With r²SCAN+rVV10, we obtain for non-crystalline AsSbTe (atomic ratio As:Sb:Te = 13:17:70) (remark: a learned potential made the glass) a mass per unit volume of 5.739 g/cm3, a Young modulus of 19.9 GPa, an average coordination number Z of 2.49, a bond length (mean) of 2.815 angstrom and a per-atom formation energy of 0.0738 eV/atom.

Calculations on amorphous In67Ga25Si8 oxide with r²SCAN with HSE06's shift (remark: a learned potential made the glass) yield a refractive index at 633 nm of 2.020.

With r²SCAN, we obtain for amorphous Si87Ca13 oxynitride with 74% N (remark: a learned potential made the glass) a static dielectric constant ε0 of 8.45.

With r²SCAN with HSE06's shift, we obtain for non-crystalline Hf–Si–O (28.7 at.% Hf, 4.7 at.% Si and 66.7 at.% O) (remark: a learned potential made the glass) a calculated Eg (Tauc) of 5.67 eV and a refractive index at 633 nm of 1.995.

With r²SCAN with HSE06's shift, we obtain for non-crystalline SiSbSe (atomic ratio Si:Sb:Se = 24:17:59) (remark: a learned potential made the glass; this method failed a lab check: Tauc gap, between like materials) a calculated Eg (Tauc) of 1.74 eV.

Calculations on amorphous Si89B6Ca5 oxynitride with 68% N with r²SCAN with HSE06's shift (remark: a learned potential made the glass) yield a calculated Eg (Tauc) of 4.77 eV and a refractive index at 633 nm of 1.846.

With r²SCAN, we obtain for amorphous As23Sb19S58 (remark: a learned potential made the glass) a static dielectric constant ε0 of 14.2.

With r²SCAN+rVV10, we obtain for non-crystalline Hf–Al–Zr–O–N (28.7 at.% Hf, 4.4 at.% Al, 3.3 at.% Zr, 50.3 at.% O and 13.4 at.% N) (remark: a learned potential made the glass) a mass per unit volume of 8.801 g/cm3, a Young modulus of 157 GPa, a mean coordination of the cations of 5.97, a bond length (mean) of 2.093 angstrom and a per-atom formation energy of -3.20 eV/atom.

With r²SCAN with HSE06's shift, we obtain for glassy As0.43Te0.3Se0.17S0.1 (remark: a learned potential made the glass) a refractive index at 1550 nm of 3.631.

With r²SCAN, we obtain for non-crystalline Al–P–Na–O (23.7 at.% Al, 9.5 at.% P, 5 at.% Na and 61.8 at.% O) (remark: a learned potential made the glass) a static dielectric constant ε0 of 6.66.

Calculations on amorphous Ta62Hf19Si12Zr7 oxide with r²SCAN (remark: a learned potential made the glass) yield a static dielectric constant ε0 of 15.6.

With r²SCAN with HSE06's shift, we obtain for non-crystalline Si–Y–O–N (31.9 at.% Si, 9.5 at.% Y, 19.3 at.% O and 39.2 at.% N) (remark: a learned potential made the glass) a calculated Eg (Tauc) of 4.42 eV and a refractive index at 633 nm of 1.979.

Calculations on amorphous Sb19Te81 with r²SCAN with HSE06's shift (remark: a learned potential made the glass) yield a refractive index at 1550 nm of 5.089.

Calculations on amorphous Si58Al42 oxynitride with 55% N with r²SCAN (remark: a learned potential made the glass) yield a static dielectric constant ε0 of 8.04.

Calculations on non-crystalline Hf–Y–O (31.1 at.% Hf, 2.7 at.% Y and 66.2 at.% O) with r²SCAN with HSE06's shift (remark: a learned potential made the glass) yield a calculated Eg (Tauc) of 5.51 eV and a refractive index at 633 nm of 2.101.

Calculations on amorphous Sn50Si30Ge20 oxide with r²SCAN (remark: a learned potential made the glass) yield a static dielectric constant ε0 of 9.49.